compound, system, method, remark, reaction threshold energy from thermochemistry at 0 K [eV]
the gas-phase dissociative electron attachment e⁻ + CF3CH2CHF2 → CF3CH2CHF + F⁻, "parent molecule: 1,1,1,3,3-pentafluoropropane", CCSD(T)//ωB97X-D3(BJ), not checked against measurements, 1.75
gas-phase dissociative electron attachment e⁻ + Ga(EtCp)Me2 → GaMe2 + EtCp⁻, -, B2GP-PLYP-D3(BJ)//ωB97X-D3(BJ), not checked against measurements, 1.31
the gas-phase dissociative ionization e⁻ + BMe2(OAc) → BMe2⁺ + OAc + 2 e⁻, -, r2SCAN-D4//ωB97X-D3(BJ), not checked against measurements, 11.33
gas-phase dissociative electron attachment e⁻ + AlMeEt → AlEt + CH3⁻, -, B2GP-PLYP-D3(BJ)//ωB97X-D3(BJ), not checked against measurements, 1.94